| Formula | System | Functional | In-P Wiberg bond order (bond to the leaving group) | Intrinsic atomic orbital charge on the central In [e] | Intrinsic atomic orbital charge on the leaving P [e] |
|---|---|---|---|---|---|
| third intermediate in the aqueous oxidation of the In-P bond of In(OH)2(H2O)-PH2 (a cluster model of InP) by H2O2 | 1 further explicit water, etchant at 1 mol/L, multistep oxidation; at this point: with the bond whole and a new group other than water on the metal after the oxidant has split | ωB97M-V/SMD//B3LYP-D4 | 0.57 | 1.44 | 0.76 |